DFT results

formula  space group  case  theory  result
tetragonal NiCo2S4  I41/amd, No. 141  Co_Ni×, 28-atom simulation cell  DFT (PBEsol)  electronic density of states near the Fermi level (within about 0.4 eV) 0.588 states/eV per atom
orthorhombic SnGePCl  Pmn21, No. 31  nanosheet, 1 monolayer  rev-vdW-DF2  mean nearest-neighbour distance 2.520 angstrom; vertical distance between the top and bottom atoms 8.404 angstrom; lattice constant a 3.919 angstrom; cell length b 4.792 angstrom